Computed values

DFT-r2SCAN gives the (101) Sn3Cu3Ir4Zr4Sc3Sb4 surface in C2, #5 (remark: may be polar) a surface formation energy of 1.73 J m⁻². r2SCAN+rVV10 predicts that Hg2Cd6ZnTe3Se6 in Imm2 has a calculated band gap of 0.63 eV. DFT-r2SCAN predicts that In2Cu2Pd3Ni in C2/m, #12 has a K0 of 154 GPa. r2SCAN+rVV10 predicts that the (100) SnPbCa2Te4 surface in P4/mmm, #123 has a surface formation energy of 0.40 J m⁻². DD-RSH-CAM with spin-orbit coupling gives Ti3Tl4S14 in C2/c, #15 a calculated DD-RSH-CAM direct–fundamental gap difference Eg,dir − Eg of 0.05 eV. DFT-r2SCAN gives the (0001) delta-tungsten mononitride surface in P-6m2, #187 (remark: on (0001), with the saddle 0.30 eV below the gas) a kinetic barrier to dissociative adsorption of H2O gas with the r2SCAN meta-GGA of 0.00 eV. r2SCAN+rVV10 gives Ga3InS5 in R32, #155 a formation enthalpy of -0.71 eV/atom. DFT-r2SCAN predicts that Lu2N in P63/mmc, #194 has a crystal density of 10.77 g/cc, a crystal binding energy relative to isolated atoms of 5.68 eV/atom and a density of states at the Fermi level of 0.577 per eV per atom.